Calculated properties

With DFT-r2SCAN, we obtain for an ordered alloy with Ga on 1 of 16 Si sites in Si (Fd-3m) (neutral Si15Ga cell of symmetry F-43m, in tension along [111], other stresses relaxed) (remark: on a coarse k-mesh that may miss the band edges) a HOMO–LUMO gap at the maximum r2SCAN stress (zero if the dopant introduces carriers) of 0.00 eV.